r2SCAN+rVV10 run on C11H11NO3 [P-1] finished: shear modulus G = 6.2 GPa, Young's modulus of elasticity = 16.2 GPa, Poisson ratio (ν) = 0.30, D_calc = 1.45 g/cm³, B = 12.5 GPa, A^U = 3.2
r²SCAN run on Sc6CP2S3 [C2/m] finished: shear modulus G = 76.6 GPa, Young's modulus of elasticity = 185 GPa, Poisson ratio (ν) = 0.21, D_calc = 3.51 g/cm³, B = 105 GPa, A^U = 0.17